{"formula": "H2(a) + F(a) → HF(a) + H(a) on Ru(0001)", "xc": "optB88-vdW//rev-vdW-DF2", "remark": "not checked against measurements", "ΔEr (each adsorbed species calculated separately) [eV]": 0.11}
{"formula": "the reaction Mo(PhEt)2* → Mo(cyclo[C(CHCH3)CHCHCHCHCH])(PhEt)* + H* on Mo(321)", "case": "PhEt: ethylbenzene", "xc": "r2SCAN+rVV10//rev-vdW-DF2", "remark": "this method puts whole depositions too far uphill; close to its periodic image, so may depend on the cell's size", "ΔEr (each adsorbed species calculated separately) [eV]": -0.94}